Computed values

At the r²SCAN+rVV10 level, a surface Ir atom (bonded to 9 Ir, and to N of the adsorbate; 1.2 Å below the adsorbate-free surface's top heavy atom) beside intact adsorbed MeNH2 on p(2×2)-O/Ir(111) (0.25 ML, fcc hollow) (coverage = 0.98/nm2) shows a min. Ir-Ir bond distance of 2.72 Å, a max. Ir-Ir bond distance of 2.75 Å and an Ir–N bond length to the adsorbate of 2.15 Å.